Calculated properties

r2SCAN gives a dilute Cu solute in Hf2TaOs4In in P4/mmm a Cu solution energy E_sol of 1.12 eV, a solution energy of Cu at the solubility limit of 1.17 eV, a Cu-induced volume change per dopant atom of -0.6 Å³ and an excess of the dissolution enthalpy at saturation over its element-referenced value of 0.05 eV.
r2SCAN predicts that Ba2Mg4Ni6Cu3 in R-3m has an atomic volume of 18.2 Å3/atom.